Calculated properties

We ran r2SCAN meta-GGA on NbCo₃Pt₄ [P4/mmm] and found that its ΔH_f is -0.35 eV per atom.
When Lu₃Bi₂Zr₃O₈ [P4/mmm] is calculated with r2SCAN meta-GGA, the ΔH_f is -3.09 eV per atom.
When Np₂ScIr₃ [P6₃/mmc] is calculated with r2SCAN meta-GGA, the ΔH_f is -0.79 eV per atom.
When RbV₂F₆ [Imma] is calculated with r²SCAN+U, the ΔH_f is -3.16 eV per atom.
When BaZnPF [P4/nmm] is calculated with r2SCAN meta-GGA, the ΔH_f is -2.11 eV per atom.
When Ge(TeO₃)₂ [P2₁/c] is calculated with r²SCAN+rVV10, the ΔH_f is -1.37 eV per atom.
When Y2RuIrGa2 [Pmn21] is calculated with DFT (PBE), the ΔH_f is -0.69 eV per atom.
When Sc2Co2Sn [P4/mbm] (no spin) is calculated with r2SCAN meta-GGA, the ΔH_f is -0.26 eV per atom.
When Ta₃WMoC₄ [R3m] (spin polarisation off) is calculated with r2SCAN meta-GGA, the ΔH_f is -0.47 eV per atom.
We ran r²SCAN+rVV10 on Li₃PaSe₄ [P2/c] and found that its ΔH_f is -1.51 eV per atom.
We ran DFT (PBE) on CsCuHfS₃ [Cmcm] and found that its ΔH_f is -1.28 eV per atom.
We ran r2SCAN meta-GGA on Ni₆H [P3̄1m] and found that its ΔH_f is 0.06 eV per atom.
We ran r2SCAN meta-GGA on RbGeI₃ [Pm3̄m] and found that its ΔH_f is -0.86 eV per atom.
When RbCoF₄ [P4/mbm] is calculated with r2SCAN meta-GGA, the ΔH_f is -2.53 eV per atom.
We ran r2SCAN meta-GGA on LaCu₄P₃ [P4/nmm] and found that its ΔH_f is -0.56 eV per atom.
We ran r²SCAN+rVV10 on BaPtAs [P-6m2] and found that its ΔH_f is -1.12 eV per atom.